Simulation summary

Calculations on ThTe (P-6m2) with GGA-PBEsol yield a logarithmic average phonon frequency ω_log of 8.4 meV and a λ⟨ω²⟩ of 26 meV².

Calculations on Hf₂ReAg (#123) with GGA-PBEsol yield a logarithmic average phonon frequency ω_log of 11.9 meV, a defect-free London length λ_L of 49 nm, a ξ_0 (clean limit) of 1167 nm and a λ⟨ω²⟩ of 82 meV².

With GGA-PBEsol, we obtain for Na2PdH5 (P4/mmm) a logarithmic average phonon frequency ω_log of 72.7 meV and a λ⟨ω²⟩ of 2799 meV².

With r²SCAN, we obtain for YC2 (C2/m) a logarithmic average phonon frequency ω_log of 35.3 meV and a r2SCAN product λ⟨ω²⟩ of EPC constant and mean square phonon frequency of 526 meV².